{"formula": "Zr_W in WSi2(112) (tetragonal, Si-terminated, site depth 5.1 Å)", "xc": "rev-vdW-DF2", "height of the zirconium atom over the uppermost atoms of the pristine surface [Å]": -5.07, "Δr(Zr) relative to the lattice site [Å]": 0.04, "nearest Zr–Si separation [Å]": 2.66, "nearest Zr–W separation [Å]": 3.21, "Bader charge on Zr [e]": 1.15, "largest host-lattice atomic displacement u_max [Å]": 0.15}